Computed values

monoclinic ordered InAl0.5Ga2.5P3Bi (Pm); PET-MAD-S 1.6 (machine-learned potential); min. optical phonon freq. at Γ (imag. as negative) 30.08 cm-1
rhombohedral Fe3C (R-3c), spin-parallel state; PBEsol+SOC; net magnetic moment μ 1.30 μB per atom; vs expt.: Fe3C (cementite, Pnma): saturation moment per atom = 1.2 μB (291 K, average per Fe atom at 18 C)